| compound | symmetry | functional | remark | result |
|---|---|---|---|---|
| NbRu2Al | P4/mmm | DFT (LDA) | - | electronic DOS in a window of about ±0.2 eV centered on the Fermi energy 0.307 states/eV per atom; mean Fermi speed 4.665 10⁵ m/s |
| YB<sub>2</sub>C<sub>2</sub> | P4/mbm, no. 127 | PET-OMAD-S (machine-learned potential) | - | formation energy from the elements -0.50 eV/atom |
| Sc<sub>2</sub>GaN<sub>3</sub> | P-3m1, no. 164 | DFT-HSE06 | - | theoretical lowest direct band-gap energy E<sub>dir</sub> 3.212 eV |
| HfPtSi | F-43m, no. 216 | DFT (LDA) | without LO-TO splitting | top zone-centre optical mode 268 cm⁻¹ |